## Au1 Co2 Cu3 Sn6 (space group P312, #149)
DFT (PBEsol) results
bulk modulus: 108 GPa

## C3 Si1 W4 (space group P6_3/mmc, #194)
MACE-MPA-0 (machine-learned potential) results
bulk modulus: 276 GPa

## Au12 Cr2 Mo1 (space group I4/m, #87)
PET-OMat-S (machine-learned potential) results
bulk modulus: 101 GPa

## Cu7 Pd5 (space group C2/m, #12)
DFT (PBEsol) results
bulk modulus: 182 GPa

## Pd1 Rh1 Y2 (space group I4/mmm, #139)
PET-MAD-S 1.6 (machine-learned potential) results
bulk modulus: 90 GPa

## Bi1 Ir1 Sc1 (space group F-43m, #216)
PET-OMAD-S (machine-learned potential) results
bulk modulus: 114 GPa

## Ag1 Al1 Cd2 Se4 (space group I-42m, #121)
DFT (PBEsol) results
bulk modulus: 56 GPa

## MgBeSi2P4 (space group I-4)
PET-OMAD-S (machine-learned potential) results
bulk modulus: 84 GPa

## Al1 Ga1 Se3 (space group Cmc2_1, #36)
rev-vdW-DF2 results
bulk modulus: 35 GPa

## Ba1 Ca1 S4 Sr2 (space group Cmmm, #65)
PET-OMat-S (machine-learned potential) results
bulk modulus: 48 GPa

## Fe2Pt4Ni3 (space group C2/m)
PET-OMat-S (machine-learned potential) results
bulk modulus: 204 GPa

## Sc2Ir3Zn (space group P-3m1)
PET-OMat-S (machine-learned potential) results
bulk modulus: 165 GPa

## Ta1 Ti2 (space group P6/mmm, #191)
EAM (force field) results
bulk modulus: 120 GPa

## Ta2WMn (space group P4/mmm)
r2SCAN meta-GGA results
bulk modulus: 252 GPa

## C3 N4 Nb7 (space group P-6m2, #187)
HSE06 hybrid DFT results
bulk modulus: 323 GPa

## Cd2 P4 Pb1 Sn1 (space group I-4, #82)
DFT (PBEsol) results
bulk modulus: 61 GPa